Simulation summary

With HSE, we obtain for an O vacancy near the interface of HfO2/SiO2 on Si(110) (4.8 Å into the amorphous HfO2 from interface 2, the first interface of SiO2 with HfO2, at a site bonded to 3 Hf) (remark: one site in one model) a net spin moment (charge state 0) of 0.00 μB and a shortest distance across the vacancy, Hf-Hf (charge state 0) of 3.22 Å.
With HSE, we obtain for oxygen vacancy (V_O) close to the interface between amorphous SiO2 and amorphous InGaZnO4 (model 2) (d = 4.4 Å from interface 2 into a-InGaZnO4, first shell 1 Ga / 1 In / 1 Zn) (remark: one site in one model) a net spin moment (charge state 0) of 0.00 μB and a shortest distance across the vacancy, Ga-Zn (charge state 0) of 3.17 Å.
With HSE, we obtain for W on S's site beside a vacancy of S in the same plane in free-standing monolayer 2H-WS2 (remark: such sites, shapes and spins missed their lab check) a net spin moment (charge +1) of 1 μB, a net spin moment (charge 0) of 0.0 μB and a net spin moment (charge -1) of 1 μB.
Calculations on a Si dangling bond (backed by three Si, a model of the Pb1 centre) with N in place of the Si near the interface of SiO2/Si(001) interface (in the silicon, 0.7 Å away from interface 2) with HSE (remark: one site in one model) yield a net spin moment (charge state 0) of 0.00 μB, a length of the N atom's shortest bond, to Si (charge state 0) of 1.786 Å and an intrinsic atomic orbital (IAO) charge of the N atom (charge state 0) of -1.02 e.
Calculations on vanadium on Mo's site in free-standing monolayer 2H-MoSe2 with HSE (remark: such sites, shapes and spins missed their lab check) yield a net spin moment (charge +1) of 2 μB, a distance from the V atom to its nearest neighbour, Se (charge +1) of 2.47 Å, a Bader charge of the V atom (charge +1) of 1.31 e, a net spin moment (charge 0) of 1 μB, a distance from the V atom to its nearest neighbour, Se (charge 0) of 2.44 Å and a Bader charge of the V atom (charge 0) of 1.31 e.
Calculations on near-interfacial V_O in an amorphous ZrO2/Al2O3 bilayer, both layers amorphous (1.7 Å from interface 2 in a-ZrO2, coordinated by 1 Al and 2 Zr) with HSE (remark: one site in one model; the carrier is trapped on other atoms nearby) yield a net spin moment (charge state +1) of 1 μB, a shortest distance across the vacancy, Al-Zr (charge state +1) of 3.41 Å and a largest Hirshfeld spin of one atom, on Zr (charge state +1) of 0.37 μB.
Calculations on H adatom defect on a suspended 1T-PtS2 monolayer with HSE (remark: such sites, shapes and spins missed their lab check) yield a net spin moment (charge +1) of 0.0 μB, a distance from the H atom to its nearest neighbour, S (charge +1) of 1.35 Å, a height of the H atom above the sheet's outer atomic plane (charge +1) of 1.27 Å, a Bader charge of the H atom (charge +1) of 0.09 e, a net spin moment (charge 0) of 1 μB and a distance from the H atom to its nearest neighbour, S (charge 0) of 1.36 Å.
Calculations on near-interfacial V_O in an amorphous HfO2/InGa3Zn2O8 bilayer, both layers amorphous (2.5 Å from interface 1 in a-InGa3Zn2O8, coordinated by 2 Ga and 1 In) with HSE (remark: one site in one model) yield a net spin moment (charge state 0) of 0.00 μB and a shortest distance across the vacancy, Ga-In (charge state 0) of 2.79 Å.
With HSE, we obtain for Se-site vacancy in a freestanding monolayer of the 1T polytype of ZrSe2 (remark: such sites, shapes and spins missed their lab check) a net spin moment (charge +2) of 0.0 μB.
Calculations on a Si dangling bond (backed by three O) with added O near the interface of SiO2 on the polar faces of 4H-SiC (4.6 Å into a-SiO2 from interface 1, SiO2/4H-SiC(0001) (Si face)) with HSE (remark: one site in one model) yield a net spin moment (charge state 0) of 1 μB, a length of the O atom's shortest bond, to Si (charge state 0) of 1.651 Å, an intrinsic atomic orbital (IAO) charge of the O atom (charge state 0) of -0.48 e and a largest Hirshfeld spin of one atom, on O (charge state 0) of 0.87 μB.
With HSE, we obtain for near-interfacial V_O in an amorphous Al2O3/InGaZnO4 bilayer, both layers amorphous (d = 0.2 Å from interface 1 into a-InGaZnO4, first shell 1 Al / 1 Ga / 1 Zn) (remark: one site in one model) a net spin moment (charge state +2) of 0.00 μB and a shortest distance across the vacancy, Ga-Al (charge state +2) of 3.28 Å.
Calculations on CO on Se's site in free-standing monolayer InSe with HSE (remark: such sites, shapes and spins missed their lab check) yield a net spin moment (charge +2) of 0.0 μB, a net spin moment (charge +1) of 1 μB, a net spin moment (charge 0) of 0.0 μB, a net spin moment (charge -1) of 1 μB and a net spin moment (charge -2) of 0.0 μB.